NiFe3Sb3As5 in Pm | PBE | mean Sb–neighbor distance (3 nearest neighbors): 2.540 Å | mean As–neighbor distance (3 nearest neighbors): 2.412 Å